Calculated properties

| Crystal | Space group | System | Theory | E_vac − E_F [eV] |
|---|---|---|---|---|
| MgAu3Zn4 (010) surface | C2/m, no. 12 | 3.6 Å film | r2SCAN | 4.2 |
| W4Mo3 (11-20) surface | R3m, no. 160 | 11.1 Å film | PBEsol | 4.7 |
| ZrPd6Au2 (100) surface | C2/m, no. 12 | 8.4 Å film | r2SCAN | 4.7 |
| Heusler ScNi2Ga (110) surface | - | 8.4 Å film | HSE06 | 3.7 |